Calculated properties

Formula, System, Theory, Remark, Energy of the molecule beside the bond before it reacts (relative to the free gas and the empty glass) [eV]
hydrogenated amorphous silicon carbonitride (SiCN:H) with 39% H (modelled as Si36N22C28H54), "reaction Si-N + HBr → Si-Br + H-N of one molecule with one Si-N bond, at one 1.77 Å bond picked as typical, with the attacked Si bonded to 3 N and 1 C, and the leaving N to 3 Si at angles of 118° and 122° to the bond", r2SCAN on r2SCAN+rVV10 geometries, not checked against measurements; the glass is a bond-switching model; the molecule is no longer intact at the start, -0.42